Computed values

crystal, space group, theory, E_f [eV/atom]
InBiO4, C2/c, GGA-PBEsol, -1.15